{"compound": "ScAuSi", "space_group": "P63mc", "method": "r²SCAN", "interband ε2 (0.5 eV)": 9.8, "interband ε2 (0.75 eV)": 16, "interband ε2 (1 eV)": 13, "interband ε2 (1.25 eV)": 14, "interband ε2 (1.5 eV)": 20, "interband ε2 (2 eV)": 25}
{"compound": "Mg8In2Sn", "space_group": "No. 12", "method": "r²SCAN", "interband ε2 (3 eV)": 6.2, "interband ε2 (5 eV)": 1.2}
{"compound": "In2HfF6", "space_group": "C2/m", "method": "r2SCAN+rVV10", "hydrostatic bulk modulus [GPa]": 17.0}
{"compound": "TiTa3Nb4", "space_group": "P4/mmm", "method": "r²SCAN", "interband ε2 (0.5 eV)": 65, "interband ε2 (0.75 eV)": 30, "interband ε2 (1 eV)": 18, "interband ε2 (1.25 eV)": 15, "interband ε2 (1.5 eV)": 13, "interband ε2 (2 eV)": 11}